Simulation summary

Task: estimate the DFT (r2SCAN) result for Pt_i migration in monoclinic zirconium dioxide (space group P2_1/c, No. 14) (neutral) (remark: The lowest form's or the saddle's largest moves, in the smaller cell and then in HSE06, add up to over 0.8 Å, so HSE06's value is less sure).
Answer: ΔEm for migration in the (1 0 0) plane 2.39 eV and upper limit of the migration energy for three-dimensional diffusion 2.92 eV

Task: estimate the r²SCAN+rVV10 with HSE06 band edges result for Sn on Bi's site in Ca4Bi2O (space group I4/mmm) (in the growth that favours it most).
Answer: formation energy at the VBM for charge state 0 0.92 eV and formation energy at the VBM for charge state -1 0.93 eV